SiHOC(CH$_{3}$)(CHC(CH$_{3}$)(O))(ads) → SiOC(CH$_{3}$)(CHC(CH$_{3}$)(O))(ads) + H(ads) on Mo(111) / RPBE//rev-vdW-DF2 (remark: the barrier may be far too high, as the path may not begin at the reactant's lowest pose) / transition-state energy relative to the adsorbed reactant: 0.33 eV
the reaction RuO3* → RuO2* + O* on Ru(0001) precovered with 5.9 N per nm², 1.02 nm² cell / optB88-vdW//rev-vdW-DF2 (remark: the same calculation in rev-vdW-DF2 missed its lab check on clean surfaces' barriers) / transition-state energy relative to the adsorbed reactant: 0.19 eV / reverse reaction barrier with respect to separately adsorbed products: 0.56 eV / ΔΔE_TS (covered − clean, each vs. gas phase): 1.22 eV
dissociation of MoO(NH$_{3}$)Cl$_{3}$* into MoOCl$_{3}$* and NH$_{3}$* on Mo/N-terminated β-Mo$_{2}$N(001) / RPBE//rev-vdW-DF2 (remark: only an estimate, as no saddle converged) / transition-state energy relative to the adsorbed reactant: 0.73 eV
CH$_{2}$NH* → CHNH* + H* on Ir(111) / rev-vdW-DF2 (remark: this method missed its lab check; the saddle has no imaginary mode on a rigid slab) / transition-state energy relative to the adsorbed reactant: 0.71 eV / E$_{a}$,app (from the gas-phase reactant): -1.20 eV
the reaction cyclo[C(CHC)CHCHCHCH]* → CHCHCHCHCCHC* on Rh(111) / r2SCAN+rVV10//rev-vdW-DF2 (remark: the same calculation in rev-vdW-DF2 missed its lab check; the slab's lower magnetic state isn't used) / transition-state energy relative to the adsorbed reactant: 1.18 eV
splitting of chemisorbed SiClF$_{2}$ into adsorbed SiClF and a fluorine adatom on Si-terminated C54-type TiSi$_{2}$(111) / optB88-vdW//rev-vdW-DF2 (remark: the same calculation in rev-vdW-DF2 missed its lab check) / transition-state energy relative to the adsorbed reactant: 0.47 eV
COOH* → CO$_{2}$* + H* on Cu(111) / rev-vdW-DF2 (remark: this method missed its lab check) / transition-state energy relative to the adsorbed reactant: 1.23 eV
IrH(PF$_{3}$)$_{4}$(a) → IrH(PF$_{3}$)$_{3}$(a) + PF$_{3}$(a), IrAl(110), Al/Ir termination / r2SCAN+rVV10//rev-vdW-DF2 (remark: the same calculation in rev-vdW-DF2 missed its lab check; a lower path, on which other bonds change too, may exist) / transition-state energy relative to the adsorbed reactant: 0.72 eV / E$_{a}$,app (from the gas-phase reactant): 0.00 eV
AlHBr(ads) → AlH(ads) + Br(ads) on Al-terminated Al$_{3}$Ti(110) / RPBE//rev-vdW-DF2 / transition-state energy relative to the adsorbed reactant: 0.29 eV
the reaction Ta(CH3O)3(NH)* → Ta(CH3O)3N* + H* on N-terminated ε-TaN(10-11) / rev-vdW-DF2 (remark: this method missed its lab check) / transition-state energy relative to the adsorbed reactant: 0.73 eV
loss of one Cl atom from adsorbed Al(CH$_{3}$)$_{2}$Cl$_{2}$ to the Al/Co-terminated CoAl(110) surface, leaving Al(CH$_{3}$)$_{2}$Cl* and Cl* / RPBE//rev-vdW-DF2 (remark: a bond is so stretched that an adsorbate may be little more than its pieces; a pose with a barely broken bond is lower) / transition-state energy relative to the adsorbed reactant: 0.20 eV
surface reaction CHCCH_ads → CHC_ads + CH_ads on RuAl(100), Al termination / r2SCAN+rVV10//rev-vdW-DF2 (remark: the same calculation in rev-vdW-DF2 missed its lab check) / transition-state energy relative to the adsorbed reactant: 1.34 eV
loss of one F atom from adsorbed PF$_{3}$ to the Co/Si-terminated CoSi(100) surface, leaving PF$_{2}$* and F* / r2SCAN+rVV10//rev-vdW-DF2 (remark: the same calculation in rev-vdW-DF2 missed its lab check; the slab's lower magnetic state isn't used) / transition-state energy relative to the adsorbed reactant: 0.90 eV / E$_{a}$,app (from the gas-phase reactant): -1.33 eV
HCl_ads → Cl_ads + H_ads on CoSi$_{2}$(110), Co/Si-terminated / RPBE//rev-vdW-DF2 / transition-state energy relative to the adsorbed reactant: 0.09 eV / E$_{a}$,app (from the gas-phase reactant): 0.17 eV
loss of one H atom from adsorbed AlHF to the Al/Ni-terminated NiAl(110) surface, leaving AlF* and H* / RPBE//rev-vdW-DF2 / transition-state energy relative to the adsorbed reactant: 0.07 eV
reaction P2* → 2 P* on Al-terminated θ-CuAl2(001) / r2SCAN+rVV10//rev-vdW-DF2 (remark: the same calculation in rev-vdW-DF2 missed its lab check; the surface itself rearranges) / transition-state energy relative to the adsorbed reactant: 0.07 eV